Compound & Space group & System & Functional & Remark & Result \\
\hline
Ag-Cu-Zn compound AgCu$_5$Zn$_4$ & P4/mmm & Mg-for-Ag substitution (Mg$_{Ag}$), 1/4 substitution & GGA-PBEsol & - & electronic DOS in a window of about ±0.4 eV centered on the Fermi energy 0.247 states/eV per atom \\
Ta$_2$Nb$_2$TiC$_5$ (tantalum niobium titanium carbide) & R3m & Hf-for-Nb substitution (Hf$_{Nb}$) (site 2 of 2), 1/8 substitution & SG4 & - & electronic DOS in a window of about ±0.4 eV centered on the Fermi energy 0.322 states/eV per atom \\
MgZn$_2$O$_3$ (magnesium zinc oxide) & Pm & neutral O vacancy defect (Vac$_{O}$) (site 2 of 6), 24-atom host supercell, chemical potentials taken from the elemental phases & HSE & doubtful: it includes the strain energy of another functional's geometry & E$_f$ 4.47 eV \\
La-Ir-Cu compound La$_2$Ir$_2$Cu & Immm & - & GGA-PBEsol & - & compression modulus 119 GPa \\
Zn$_8$Se$_3$Te$_5$ & Cm & neutral Te vacancy defect (Vac$_{Te}$) (site 5 of 5), 32-atom host supercell & HSE & - & calculated largest E$_g$ near the Fermi energy 1.128 eV; calculated energy separation between the highest filled and lowest empty states 1.128 eV \\
SnGe$_2$Si$_3$N$_8$ & R$\bar{3}$m & neutral N vacancy defect (Vac$_{N}$) (next to 1 Ge and 3 Si), 28-atom host supercell & r²SCAN & - & calculated largest E$_g$ near the Fermi energy 0.698 eV; calculated energy separation between the highest filled and lowest empty states 0.000 eV \\
Ag-Cu compound Ag$_5$Cu$_2$ & C2/m & (100) surface, film thickness 14.2 Å & EAM (force field) & - & surface energy γ 1.14 J m-2 \\
In$_8$AlGaAs$_{10}$ (indium aluminum gallium arsenide) & Cm & - & vdW-DF-C09 & doubtful: it includes the strain energy of another functional's geometry & mixing enthalpy with respect to Imm2 In$_4$AlAs$_5$ and Imm2 In$_4$GaAs$_5$ 0.470 meV per atom \\